DFT results

Q: What does r2SCAN meta-GGA give for Sr4LaZn5 in P4/mmm?
A: The 4d-projected local density of states at the Fermi level per eV per strontium atom is 0.76, the 5d-projected local density of states at the Fermi level per eV per lanthanum atom is 1.08, the 4f-projected local density of states at the Fermi level per eV per lanthanum atom is 0.14 and the 3d-projected local density of states at the Fermi level per eV per zinc atom is 0.006.

Q: What does r2SCAN meta-GGA give for Sr3La(CN2)2F5 in Cm?
A: The ΔE(VB1–VB2) is 0.16 eV.

Q: What does HSE06 hybrid DFT give for FrHo5S8 in C2/m (remark: 4f levels left out)?
A: The calculated VBM–CBM gap is 3.00 eV.

Task: estimate the r2SCAN+SOC result for CuPt-ordered GaAlAs2 in R3m.
Answer: split-off energy Δso 0.31 eV, valence-band spin-splitting energy 0.00 meV, SOC-induced conduction-band spin splitting 0.00 meV and k-linear conduction-band spin-splitting coefficient 0.17 eV Å

Q: What does r2SCAN meta-GGA give for Zr4CO in P2/m?
A: The ρ is 6.52 g/cm^3.

Task: estimate the r2SCAN+rVV10 result for C8H16 in P21/c.
Answer: nearest-neighbour bond length d(C–H) 1.09 Å

Q: What does GW (G0W0@r2SCAN) give for cubic strontium zirconate in Pm-3m?
A: The calculated smallest valence-to-conduction band separation at the same k-point is 5.91 eV, the VBM quasiparticle weight Z is 0.77, the quasiparticle weight at the conduction band minimum is 0.83, the calculated SOC-corrected band gap is 5.46 eV and the calculated lowest direct energy gap with spin–orbit effects is 5.84 eV.

Task: estimate the r2SCAN+rVV10 result for Ba3SiS5 in Pnma.
Answer: ΔE(VB1–VB2) 0.00 eV

Task: estimate the r2SCAN+U+rVV10 shifted to the HSE06 gap result for FeBr2 in Ibam.
Answer: static refractive index n(0) 1.90, electronic dielectric constant 3.60, 589 nm refractive index 1.95, static electronic birefringence 0.116, Δn at 589 nm 0.131 and Abbe coefficient 23

Q: What does r2SCAN meta-GGA give for SrLaPd5Ge2 in P4/mmm?
A: The ε2^inter(3 eV) is 11 and the ε2^inter(5 eV) is 7.3.

Q: What does r2SCAN meta-GGA give for Mg2HfTa3N6 in C2/m?
A: The total DOS at the Fermi energy calculated with SOC is 0.25 per eV per atom and the atomisation energy per atom including spin-orbit effects is 6.44 eV/atom.

Task: estimate the r2SCAN meta-GGA result for V12RhSn3 in Pmmm.
Answer: formation energy from the elements -0.16 eV/atom